Simulation summary

Al$_{3}$GaIn$_{2}$YN$_{7}$ in #8 was studied in optPBE-vdW (remark: doubtful: it includes the strain energy of another functional's geometry), where its mixing energy relative to In$_{3}$GaAl$_{3}$N$_{7}$ and Y$_{3}$GaAl$_{3}$N$_{7}$ in the Cm structure equals -2.953 meV per atom.